Computed values

Q: What does LAK on r2SCAN geometries give for a Zn atom (neighbours O at 1.91, 1.96, 1.98 and 2.18 Å; nearest metal Ga at 2.78 Å; 3.26 Å from the defect) at an O vacancy (charge +2; the missing O was bonded to 1 In, 1 Ga and 2 Zn; nearest metals Zn at 1.5 Å, Ga at 2.3 Å, In at 2.4 Å, Ga at 3.2 Å and Zn at 3.3 Å) in InGaZnO4 in a low-density amorphous state at 5.53 g/cm³ (remark: such values missed their lab check; a learned potential made the glass)?
A: The C_Q(⁶⁷Zn) is 26.0 MHz and the η_Q is 0.23.

Task: estimate the LAK on r2SCAN geometries result for a Zn atom (bonded to 4 O; 3.75 Å from the defect) at interstitial H (charge -1; as H on metal; nearest metals Zn at 1.6 Å, In at 2.0 Å, Zn at 2.7 Å, Zn at 2.8 Å and Zn at 3.1 Å) in amorphous In-Ga-Zn oxide (In:Ga:Zn = 4:2:3) (remark: such values missed their lab check; a learned potential made the glass; usually not the lowest form at this charge; includes a lasting rearrangement of the glass).
Answer: C_Q(⁶⁷Zn) 15.5 MHz

Task: estimate the r2SCAN result for a Zn atom (bonded to 4 O; 3.72 Å from the defect) (the higher in coupling of 2 such) at an O vacancy (charge +2; the missing O was bonded to 2 In and 2 Zn; nearest metals In at 2.3 Å, In at 2.6 Å, Zn at 2.7 Å, Zn at 3.0 Å and Zn at 3.1 Å) in amorphous indium gallium zinc oxide with an atomic ratio of In:Ga:Zn = 2:1:3 (remark: such values missed their lab check; a learned potential made the glass).
Answer: C_Q(⁶⁷Zn) 28.4 MHz and η_Q 0.11

Q: What does LAK on r2SCAN geometries give for a Zn atom (bonded to 4 O; 2.78 Å from the defect) at interstitial H (charge -1; as H on metal; nearest metals Zn at 1.6 Å, Zn at 2.2 Å, Zn at 2.4 Å, Zn at 2.8 Å and Ga at 2.8 Å) in a-GaZnO (Ga:Zn = 1:1) (remark: such values missed their lab check; a learned potential made the glass; usually not the lowest form at this charge; includes a lasting rearrangement of the glass)?
A: The C_Q(⁶⁷Zn) is -17.3 MHz.

Task: estimate the r2SCAN result for a Zn atom (bonded to 4 O; 3.77 Å from the defect) (the higher in coupling of 2 such) at an O vacancy with one H 3.8 Å away (charge -1; as H on metal; the missing O was bonded to 2 Ga and 1 Zn; the metals nearest to the vacant site are Zn at 1.7 Å, Ga at 1.8 Å, Zn at 2.1 Å, Zn at 2.4 Å and Zn at 2.8 Å) in a-GaZnO (Ga:Zn = 1:2) (remark: such values missed their lab check; a learned potential made the glass; metals trap two of the electrons, and in HSE06 such forms are almost never as stable as charge +1).
Answer: C_Q(⁶⁷Zn) 35.9 MHz and η_Q 0.60

Task: estimate the HSE06 on r2SCAN geometries result for a Zn atom (with a share of the trapped electrons; neighbours O at 1.94, 2.02 and 2.04 Å; nearest metal Zn at 2.69 Å; 1.44 Å from the defect) at an O vacancy with one H 3.0 Å away (charge -1; as H on metal; the missing O was bonded to 1 In and 3 Zn; the metals nearest to the vacant site are Zn at 1.4 Å, Zn at 1.5 Å, In at 2.1 Å, Zn at 2.5 Å and Zn at 3.2 Å) in amorphous In-Zn oxide (In:Zn = 1:3) (remark: such values missed their lab check; a learned potential made the glass; it may ionize in a larger cell; metals trap two of the electrons, and in HSE06 such forms are almost never as stable as charge +1).
Answer: C_Q(⁶⁷Zn) -12.1 MHz and η_Q 0.09

Q: What does r2SCAN give for a Zn atom (bonded to 4 O; 3.26 Å from the defect) at an O vacancy with one H 4.1 Å away (charge -1; as H on metal; the missing O was bonded to 2 In and 2 Zn; the metals nearest to the vacant site are Zn at 1.6 Å, In at 1.8 Å, In at 2.5 Å, In at 3.1 Å and Zn at 3.3 Å) in a-InZnO (In:Zn = 1:1) (remark: such values missed their lab check; a learned potential made the glass; metals trap two of the electrons, and in HSE06 such forms are almost never as stable as charge +1)?
A: The C_Q(⁶⁷Zn) is 19.6 MHz and the η_Q is 0.45.

Q: What does HSE06 on r2SCAN geometries give for a Zn atom (neighbours O at 1.94, 1.95 and 1.96 Å; H at 1.78 Å; nearest metal Zn at 3.12 Å; 1.78 Å from the defect) at an O vacancy with two H 4.1 and 4.2 Å away (charge 0; as two H on metals; the missing O was bonded to 4 In; the metals nearest to the vacant site are In at 2.3 Å, In at 2.6 Å, In at 2.6 Å, In at 2.8 Å and Zn at 3.0 Å) in a-InZnO (In:Zn = 1:2) (remark: such values missed their lab check; a learned potential made the glass)?
A: The C_Q(⁶⁷Zn) is 23.7 MHz and the η_Q is 0.48.